DFT results

Compound, Symmetry, System, Functional, Remark, Result
non-crystalline InGaZnO4, -, "Zn atom (bonded to 5 O; 2.84 Å from the defect) at interstitial H (charge -1; as H on metal; nearest metals Zn at 1.6 Å, In at 2.1 Å, Zn at 2.8 Å, In at 3.0 Å and Ga at 3.3 Å)", LAK on r2SCAN geometries, such values missed their lab check; a learned potential made the glass; usually not the lowest form at this charge, ⁶⁷Zn quadrupole coupling constant (C_Q) 21.4 MHz
cubic Cu (copper), #225, "cleavage through a sheet of Ca on Cu sites in the (111) plane, 1 Ca per 4 primitive in-plane unit cells (planar density 4.52 × 10¹⁴ cm⁻²), electrically neutral cell, fracture plane between layers initially 2.06 Å apart", r2SCAN meta-GGA, this method missed its lab check, "change in relaxed work of separation per Ca atom (bulk-to-surface segregation energy, negative if embrittling) -2.76 eV; relaxed (W_sep − W_sep,pure)/W_sep,pure -63.7 %"
lone potassium atom on a free-standing one-layer 1T-PtS2 membrane with one missing S atom in the top face, -, at the highest point of the minimum-energy path through the sheet, r2SCAN+rVV10, -, "z − z_mid, with z_mid the mid-plane of the sheet -0.35 Å; q_Bader(K) 0.74 e; m_Hirshfeld(K) 0.04 μ_B; total magnetization 1 μ_B; nearest-neighbour K–S distance 2.76 Å; nearest-neighbour K–Pt distance 2.78 Å"
an N vacancy near the interface of pseudomorphic Al0.25Ga0.75N on GaN(0001), -, "3.5 Å into the Al0.25Ga0.75N from interface 1, the Ga face, (0001), of GaN against Al0.25Ga0.75N, at a site bonded to 1 Al + 3 Ga", r2SCAN meta-GGA, one site in one model; shallow levels aren't counted, preferred charge state in the p-type limit (Fermi level at the GaN VBM) 3 e; equilibrium charge state with EF at the conduction band edge of GaN 1 e
monoclinic NbBr4 (niobium(IV) bromide), #12, -, RPBE//rev-vdW-DF2, not checked against measurements, "Gibbs formation energy at 200 °C under 1 bar Br2, from solid Nb, harmonic phonons -0.543 eV per atom; Gibbs formation energy at 300 °C under 1 bar Br2, from solid Nb, harmonic phonons -0.479 eV per atom; Gibbs formation energy at 400 °C under 1 bar Br2, from solid Nb, harmonic phonons -0.416 eV per atom"
an isolated pair of neutral Rh and Ag atoms, -, "lowest electronic state found, spin-unrestricted", scalar-relativistic r2SCAN, -, expectation value of the S² operator with the atoms 1.4 Å apart 0.00; expectation value of the S² operator with the atoms 1.5 Å apart 0.00; expectation value of the S² operator with the atoms 1.6 Å apart 0.00; expectation value of the S² operator with the atoms 1.8 Å apart 2.01; expectation value of the S² operator with the atoms 2 Å apart 2.02; expectation value of the S² operator with the atoms 2.2 Å apart 2.02
zircon-type hafnium(IV) silicate, -, "N-H pair (N_O–H_i), charge +2, C1 symmetry, local vibrational mode: the 3rd highest of 4, an asymmetric O-N-Si stretch, in a phonon gap", r2SCAN meta-GGA, "its lab check passed, but had no case like this", isotopic shift in harmonic frequency on replacing the defect's ¹⁴N with ¹⁵N -15.1 cm⁻¹; change in harmonic vibrational frequency on ¹⁸O labelling of one ¹⁶O lying 1.51 Å from the N of the defect -9.6 cm⁻¹
amorphous In-Ga-Zn oxide (In:Ga:Zn = 5:1:6), -, "In atom (bonded to 5 O; to 6 O without the defect; 2.53 Å from the defect) at an O vacancy (charge +2; the missing O was bonded to 4 In; nearest metals In at 1.7 Å, In at 2.1 Å, In at 2.3 Å, In at 2.5 Å and Zn at 3.2 Å)", r2SCAN meta-GGA, "not checked against measurements; a learned potential made the glass; includes a lasting rearrangement of the glass; without the cell's charged background, about 0.2 eV higher per unit of positive charge; with the core hole its sign may differ", "ΔEB(In 1s, initial state) with respect to the pristine-film In average -0.11 eV; initial-state indium 1s core-electron binding energy minus that of the same atom without the defect 0.01 eV"
Ni2GeP, Pbcm, "r2SCAN structure, axes c < b < a", r2SCAN meta-GGA, -, "ballistic-limit conductance per cross-sectional area, current crossing the (001) plane 0.802 ×10¹⁵ S/m²; ballistic-limit conductance per cross-sectional area, current crossing the (100) plane 0.641 ×10¹⁵ S/m²; ballistic-limit conductance per cross-sectional area, current crossing the (010) plane 0.788 ×10¹⁵ S/m²; ballistic-limit conductance per cross-sectional area, current crossing the (110) plane 0.737 ×10¹⁵ S/m²; ballistic-limit conductance per cross-sectional area, current crossing the (101) plane 0.718 ×10¹⁵ S/m²; ballistic-limit conductance per cross-sectional area, current crossing the (011) plane 0.736 ×10¹⁵ S/m²"
Se-substitutional F in freestanding ML 2H-WSe2, -, -, HSE06 hybrid DFT, "such sites, shapes and spins missed their lab check", "M_tot (spin only, q = +1) 0.0 μ_B; minimum F–W distance for defect charge +1 2.22 Å; Bader net charge on fluorine in charge state +1 -0.75 e; M_tot (spin only, q = 0) 1 μ_B; minimum F–W distance for defect charge 0 2.14 Å; Bader net charge on fluorine in charge state 0 -0.76 e"
beta-Ga2O3, C2/m, "Bi on Ga's site, in its lowest form at each charge", HSE06 hybrid DFT, not checked against measurements, "lowest diagonal component of the elastic dipole tensor in its principal axes, for charge state +2 and a Fermi level at the valence band edge (positive if it swells the crystal) 9.6 eV; middle principal elastic dipole moment at charge +2, Fermi level at VBM (sign convention: positive expands the crystal) 13.1 eV; maximum eigenvalue of the elastic dipole tensor Pij for q = +2 and EF = E_VBM (positive = expansive) 14.3 eV"
4H-carborundum, #186, "N-vacancy pair (N_C–V_C), ground-state structure at each charge state q", HSE06 hybrid DFT, not checked against measurements, "minimum principal component of the elastic dipole tensor for q = 0 (positive = expansive) -24.2 eV; median of the three elastic dipole tensor eigenvalues for the defect with charge 0 (positive when the crystal tends to expand) -3.5 eV; highest principal component of the elastic dipole tensor, P_max (charge state 0, positive for expansion of the host) 15.0 eV"